optB88-vdW//rev-vdW-DF2 run on CHOH* → HCO* + H* on Co(0001) (remark: the same calculation in rev-vdW-DF2 missed its lab check) finished: activation energy from the adsorbed reactant = 0.72 eV